First-principles data

Within PBEsol on rescaled r2SCAN geometries, an isolated [110] nanowire with a diameter of 0.8 nm, made of AlPt in P213 (24 atoms/cell, cell formula Al12Pt12, 300 K, I ∥ wire axis) (remark: not checked against measurements) is found to have a conductance in the ballistic limit of 2.81 G₀, a ballistic conductance per unit area of 0.433 ×10¹⁵ S/m², a per-area ballistic conductance ratio (G/A)/(G/A)_bulk of 2.14 and a conductivity ratio σ/σ_bulk assuming equal, constant relaxation times of 1.10.

An isolated [100] nanowire with a diameter of 0.65 nm, made of iridium in Fm-3m (9 atoms per unit cell, T = 300 K, transport along the wire axis) was studied in PBEsol on rescaled r2SCAN geometries (remark: not checked against measurements; functionals differ widely on its moments; its moments gain little, and may vanish with more k-points), where its ballistic conductance G with a rigid -0.2 eV shift of the Fermi level equals 6.19 G₀, its ballistic conductance G with a rigid -0.1 eV shift of the Fermi level equals 5.29 G₀, its ballistic conductance G with a rigid +0.1 eV shift of the Fermi level equals 4.91 G₀ and its ballistic conductance G with a rigid +0.2 eV shift of the Fermi level equals 6.02 G₀.

Within PBEsol on rescaled r2SCAN geometries, an isolated [110] nanowire with a diameter of 0.48 nm, made of ruthenium monosilicide in Pm-3m (6 atoms/cell, cell formula Ru3Si3, 300 K, I ∥ wire axis) (remark: not checked against measurements; gapped, so only thermal carriers conduct and the value is very unsure) is found to have a conductance in the ballistic limit of 0.313 G₀, a ballistic conductance per unit area of 0.135 ×10¹⁵ S/m², a per-area ballistic conductance ratio (G/A)/(G/A)_bulk of 0.299 and a conductivity ratio σ/σ_bulk assuming equal, constant relaxation times of 0.0538.

Within RPBE on rescaled r2SCAN geometries, an isolated [100] nanowire with a diameter of 0.95 nm, made of rhodium aluminide in Pm-3m (16 atoms/cell, cell formula Al8Rh8, 300 K, I ∥ wire axis) (remark: not checked against measurements) is found to have a conductance in the ballistic limit of 7.27 G₀, a ballistic conductance per unit area of 0.773 ×10¹⁵ S/m², a per-area ballistic conductance ratio (G/A)/(G/A)_bulk of 1.61 and a conductivity ratio σ/σ_bulk assuming equal, constant relaxation times of 1.32.

Within PBEsol on rescaled r2SCAN geometries, an isolated [100] nanowire with a diameter of 0.8 nm, made of scandium trialuminide in Pm-3m (12 atoms/cell, cell formula Al9Sc3, 300 K, I ∥ wire axis) (remark: not checked against measurements) is found to have a conductance in the ballistic limit of 5.00 G₀, a ballistic conductance per unit area of 0.779 ×10¹⁵ S/m², a per-area ballistic conductance ratio (G/A)/(G/A)_bulk of 1.33 and a conductivity ratio σ/σ_bulk assuming equal, constant relaxation times of 0.452.

An isolated [111] nanowire with a diameter of 0.57 nm, made of niobium in Im-3m (4 atoms per unit cell, T = 300 K, transport along the wire axis) was studied in r2SCAN (remark: not checked against measurements; magnetic here, unlike the bulk, perhaps spuriously), where its conductance in the ballistic limit equals 3.36 G₀, its ballistic conductance per unit area equals 1.02 ×10¹⁵ S/m², its per-area ballistic conductance ratio (G/A)/(G/A)_bulk equals 0.552, its conductivity ratio σ/σ_bulk assuming equal, constant relaxation times equals 0.467 and its ratio of majority-spin to total ballistic conductance equals 69 %.

Within r2SCAN, an isolated [100] nanowire with a diameter of 0.92 nm, made of copper in Fm-3m (21 atoms per unit cell, T = 300 K, transport along the wire axis) (remark: not checked against measurements) is found to have a ballistic conductance G with a rigid -0.2 eV shift of the Fermi level of 8.96 G₀, a ballistic conductance G with a rigid -0.1 eV shift of the Fermi level of 9.74 G₀, a ballistic conductance G with a rigid +0.1 eV shift of the Fermi level of 10.2 G₀ and a ballistic conductance G with a rigid +0.2 eV shift of the Fermi level of 8.18 G₀.

Within PBEsol on rescaled r2SCAN geometries, an isolated [10-10] nanowire with a diameter of 0.83 nm, made of tungsten carbide in P-6m2 (26 atoms/cell, cell formula W13C13, 300 K, I ∥ wire axis) (remark: not checked against measurements; the k-mesh may miscount a channel) is found to have a ballistic conductance G with a rigid -0.2 eV shift of the Fermi level of 2.05 G₀, a ballistic conductance G with a rigid -0.1 eV shift of the Fermi level of 3.11 G₀, a ballistic conductance G with a rigid +0.1 eV shift of the Fermi level of 1.99 G₀ and a ballistic conductance G with a rigid +0.2 eV shift of the Fermi level of 2.58 G₀.

Within PBEsol + non-self-consistent spin-orbit coupling on rescaled r2SCAN geometries, a free-standing 0.45 nm diameter [0001] nanowire of Pd2Si in P-62m (4 atoms per repeat, as Pd2Si2, 300 K, current along the wire) (remark: not checked against measurements; partly reconstructed from the ideal cut) is found to have a ballistic conductance G with a rigid -0.2 eV shift of the Fermi level of 0.546 G₀, a ballistic conductance G with a rigid -0.1 eV shift of the Fermi level of 0.0194 G₀, a ballistic conductance G with a rigid +0.1 eV shift of the Fermi level of 0.0422 G₀ and a ballistic conductance G with a rigid +0.2 eV shift of the Fermi level of 1.14 G₀.

An isolated [111] nanowire with a diameter of 0.6 nm, made of AlMo3 in Pm-3n (16 atoms/cell, cell formula Al4Mo12, 300 K, I ∥ wire axis) was studied in PBEsol + non-self-consistent spin-orbit coupling on rescaled r2SCAN geometries (remark: not checked against measurements; functionals differ widely on its moments; its moments gain little, and may vanish with more k-points; run without spin, though it may be magnetic), where its ballistic conductance G with a rigid -0.2 eV shift of the Fermi level equals 0.867 G₀, its ballistic conductance G with a rigid -0.1 eV shift of the Fermi level equals 0.968 G₀, its ballistic conductance G with a rigid +0.1 eV shift of the Fermi level equals 0.949 G₀ and its ballistic conductance G with a rigid +0.2 eV shift of the Fermi level equals 1.09 G₀.

Within r2SCAN, an isolated [2-1-10] nanowire with a diameter of 0.48 nm, made of molybdenum phosphide in P-6m2 (4 atoms/cell, cell formula Mo2P2, 300 K, I ∥ wire axis) (remark: not checked against measurements; another spin state competes) is found to have a ballistic conductance G with a rigid -0.2 eV shift of the Fermi level of 2.08 G₀, a ballistic conductance G with a rigid -0.1 eV shift of the Fermi level of 2.36 G₀, a ballistic conductance G with a rigid +0.1 eV shift of the Fermi level of 2.00 G₀ and a ballistic conductance G with a rigid +0.2 eV shift of the Fermi level of 2.00 G₀.

Within PBEsol, an isolated [110] nanowire with a diameter of 0.46 nm, made of cobalt aluminide in Pm-3m (6 atoms/cell, cell formula Al3Co3, 300 K, I ∥ wire axis) (remark: not checked against measurements; partly reconstructed from the ideal cut) is found to have a conductance in the ballistic limit of 2.00 G₀, a ballistic conductance per unit area of 0.917 ×10¹⁵ S/m², a per-area ballistic conductance ratio (G/A)/(G/A)_bulk of 2.10, a conductivity ratio σ/σ_bulk assuming equal, constant relaxation times of 2.44 and a ratio of majority-spin to total ballistic conductance of 75 %.

An isolated [110] nanowire with a diameter of 0.83 nm, made of tantalum in Im-3m (14 atoms per unit cell, T = 300 K, transport along the wire axis) was studied in PBEsol + non-self-consistent spin-orbit coupling on rescaled r2SCAN geometries (remark: not checked against measurements; functionals differ widely on its moments), where its ballistic conductance G with a rigid -0.2 eV shift of the Fermi level equals 4.58 G₀, its ballistic conductance G with a rigid -0.1 eV shift of the Fermi level equals 5.00 G₀, its ballistic conductance G with a rigid +0.1 eV shift of the Fermi level equals 4.47 G₀ and its ballistic conductance G with a rigid +0.2 eV shift of the Fermi level equals 4.41 G₀.

Within r2SCAN, a free-standing 0.8 nm diameter [100] nanowire of CuAl2 in I4/mcm (21 atoms per repeat, as Al14Cu7, 300 K, current along the wire) (remark: not checked against measurements) is found to have a conductance in the ballistic limit of 4.95 G₀, a ballistic conductance per unit area of 0.763 ×10¹⁵ S/m², a per-area ballistic conductance ratio (G/A)/(G/A)_bulk of 0.822 and a conductivity ratio σ/σ_bulk assuming equal, constant relaxation times of 0.632.

Within r2SCAN, an isolated [110] nanowire with a diameter of 0.48 nm, made of gold in Fm-3m (3 atoms per unit cell, T = 300 K, transport along the wire axis) (remark: not checked against measurements) is found to have a ballistic conductance G with a rigid -0.2 eV shift of the Fermi level of 2.94 G₀, a ballistic conductance G with a rigid -0.1 eV shift of the Fermi level of 2.99 G₀, a ballistic conductance G with a rigid +0.1 eV shift of the Fermi level of 3.00 G₀ and a ballistic conductance G with a rigid +0.2 eV shift of the Fermi level of 3.02 G₀.

Within PBEsol on rescaled r2SCAN geometries, an isolated [0001] nanowire with a diameter of 0.8 nm, made of ruthenium in P63/mmc (16 atoms per unit cell, T = 300 K, transport along the wire axis) (remark: not checked against measurements) is found to have a conductance in the ballistic limit of 5.84 G₀, a ballistic conductance per unit area of 0.901 ×10¹⁵ S/m², a per-area ballistic conductance ratio (G/A)/(G/A)_bulk of 0.532, a conductivity ratio σ/σ_bulk assuming equal, constant relaxation times of 0.191 and a proportion of the ballistic conductance G_bal in the spin channel with the higher transmission of 50 %.

An isolated [001] nanowire with a diameter of 0.62 nm, made of platinum silicide in Pnma (12 atoms/cell, cell formula Pt6Si6, 300 K, I ∥ wire axis) was studied in PBEsol + non-self-consistent spin-orbit coupling on rescaled r2SCAN geometries (remark: not checked against measurements; partly reconstructed from the ideal cut), where its ballistic conductance G with a rigid -0.2 eV shift of the Fermi level equals 1.19 G₀, its ballistic conductance G with a rigid -0.1 eV shift of the Fermi level equals 0.809 G₀, its ballistic conductance G with a rigid +0.1 eV shift of the Fermi level equals 0.870 G₀ and its ballistic conductance G with a rigid +0.2 eV shift of the Fermi level equals 1.25 G₀.

An isolated [110] nanowire with a diameter of 0.47 nm, made of molybdenum disilicide in I4/mmm (6 atoms/cell, cell formula Mo2Si4, 300 K, I ∥ wire axis) was studied in PBEsol + non-self-consistent spin-orbit coupling on rescaled r2SCAN geometries (remark: not checked against measurements; partly reconstructed from the ideal cut; functionals differ widely on its moments; its moments gain little, and may vanish with more k-points; very sensitive to the Fermi level), where its ballistic conductance G with a rigid -0.2 eV shift of the Fermi level equals 2.96 G₀, its ballistic conductance G with a rigid -0.1 eV shift of the Fermi level equals 2.66 G₀, its ballistic conductance G with a rigid +0.1 eV shift of the Fermi level equals 1.01 G₀ and its ballistic conductance G with a rigid +0.2 eV shift of the Fermi level equals 1.12 G₀.

A free-standing 0.56 nm diameter [100] nanowire of NiAl in Pm-3m (6 atoms per repeat, as Al3Ni3, 300 K, current along the wire) was studied in PBEsol on rescaled r2SCAN geometries (remark: not checked against measurements; functionals differ widely on its moments; its moments gain little, and may vanish with more k-points), where its ballistic conductance G with a rigid -0.2 eV shift of the Fermi level equals 3.32 G₀, its ballistic conductance G with a rigid -0.1 eV shift of the Fermi level equals 4.05 G₀, its ballistic conductance G with a rigid +0.1 eV shift of the Fermi level equals 5.01 G₀ and its ballistic conductance G with a rigid +0.2 eV shift of the Fermi level equals 5.31 G₀.

Within RPBE on rescaled r2SCAN geometries, a free-standing 1.47 nm diameter [100] nanowire of IrAl in Pm-3m (38 atoms per repeat, as Al19Ir19, 300 K, current along the wire) (remark: not checked against measurements) is found to have a ballistic conductance G with a rigid -0.2 eV shift of the Fermi level of 14.8 G₀, a ballistic conductance G with a rigid -0.1 eV shift of the Fermi level of 13.7 G₀, a ballistic conductance G with a rigid +0.1 eV shift of the Fermi level of 15.0 G₀ and a ballistic conductance G with a rigid +0.2 eV shift of the Fermi level of 14.9 G₀.

Within RPBE on rescaled r2SCAN geometries, a free-standing 0.62 nm diameter [0001] nanowire of TaN in P-6m2 (8 atoms per repeat, as Ta4N4, 300 K, current along the wire) (remark: not checked against measurements; partly reconstructed from the ideal cut) is found to have a conductance in the ballistic limit of 2.12 G₀, a ballistic conductance per unit area of 0.539 ×10¹⁵ S/m², a per-area ballistic conductance ratio (G/A)/(G/A)_bulk of 19.3, a conductivity ratio σ/σ_bulk assuming equal, constant relaxation times of 35.3 and a proportion of the ballistic conductance G_bal in the spin channel with the higher transmission of 50 %.

An isolated [110] nanowire with a diameter of 1.95 nm, made of platinum in Fm-3m (55 atoms per unit cell, T = 300 K, transport along the wire axis) was studied in r2SCAN on rescaled PBEsol geometries (remark: not checked against measurements; the k-mesh may miscount a channel), where its ballistic conductance G with a rigid -0.2 eV shift of the Fermi level equals 51.7 G₀, its ballistic conductance G with a rigid -0.1 eV shift of the Fermi level equals 51.5 G₀, its ballistic conductance G with a rigid +0.1 eV shift of the Fermi level equals 45.6 G₀ and its ballistic conductance G with a rigid +0.2 eV shift of the Fermi level equals 41.6 G₀.

Within PBEsol + non-self-consistent spin-orbit coupling on rescaled r2SCAN geometries, a free-standing 1 nm diameter [0001] nanowire of Os in P63/mmc (24 atoms per repeat, 300 K, current along the wire) (remark: not checked against measurements; functionals differ widely on its moments) is found to have a ballistic conductance G with a rigid -0.2 eV shift of the Fermi level of 7.98 G₀, a ballistic conductance G with a rigid -0.1 eV shift of the Fermi level of 7.54 G₀, a ballistic conductance G with a rigid +0.1 eV shift of the Fermi level of 10.5 G₀ and a ballistic conductance G with a rigid +0.2 eV shift of the Fermi level of 8.97 G₀.

An isolated [110] nanowire with a diameter of 0.55 nm, made of cobalt monosilicide in P213 (14 atoms/cell, cell formula Co7Si7, 300 K, I ∥ wire axis) was studied in PBEsol on rescaled r2SCAN geometries (remark: not checked against measurements; partly reconstructed from the ideal cut; very sensitive to the Fermi level), where its ballistic conductance G with a rigid -0.2 eV shift of the Fermi level equals 1.66 G₀, its ballistic conductance G with a rigid -0.1 eV shift of the Fermi level equals 2.03 G₀, its ballistic conductance G with a rigid +0.1 eV shift of the Fermi level equals 1.25 G₀ and its ballistic conductance G with a rigid +0.2 eV shift of the Fermi level equals 0.999 G₀.